Calculated properties

Fe3Rh4Zn [R-3m], (0001) surface, ending in half a plane of Zn over Rh by r2SCAN → sphere-integrated magnetic moment of the topmost rhodium atoms 0.92 Bohr magnetons, sphere-integrated magnetic moment of the topmost iron atoms 3.39 Bohr magnetons
Ca5P3H [P63/mcm], (10-11) facet, top layer a half-occupied layer of Ca2H, then P by r2SCAN → empty surface state depth below EC 0.12 eV, azimuthally averaged tensile surface stress 0.1 N/m
YAlTeO6 [P-31c], substitutional Mg impurity at the Y site by r2SCAN with HSE06 band edges (remark: further charges may be stable) → ZPL position for electron capture by a center of charge 0 4.14 eV, Franck–Condon relaxation energy on electron trapping by the 0 charge state 1.36 eV, average phonon energy for electron capture in charge state 0 63 meV, HR factor S, lower limit (e⁻ capture, charge state 0) 21.6, classical activation energy for non-radiative electron capture by a centre of charge 0 1.41 eV, emission peak energy for radiative electron capture in charge state 0 2.78 eV
LaV0.25Fe0.75O3 [Pnma], random substitutional alloy by r2SCAN+U → average first-neighbour V–O interatomic distance 2.01 Å, average first-neighbour Fe–O interatomic distance 2.02 Å
CdGaPS [R3m], substitutional Mg impurity at the Ga site by HSE06 → acceptor ionization energy (0/−) 0.06 eV, transition level ε(0/−) measured down from the CBM 2.07 eV
MgBeS2 [I-42d] by r2SCAN with HSE06 band edges → p-type doping limit above the VBM 0.19 eV, n-type doping limit below the CBM 0.14 eV
chalcopyrite MgSnAs2, H interstitial by HSE06 → transition level ε(+/−) measured from the VBM 1.18 eV, transition level ε(+/−) measured down from the CBM 0.12 eV
monoclinic Ga2O3, substitutional Ti impurity at the Ga site neighboring a substitutional Hf impurity at the Ga site by HSE06 → magnetic moment (q = +2) 0 Bohr magnetons, magnetic moment (q = +1) 1 Bohr magnetons